DFT results

Hf2VPt (space group P4/mmm), (110) surface, 6.9 Å film; DFT (PBEsol) (remark: doubtful); calculated band gap 0.00 eV
YAgS2 (space group P3m1), (11-20) surface, 6.0 Å film; hybrid DFT (HSE06); calculated band gap 3.08 eV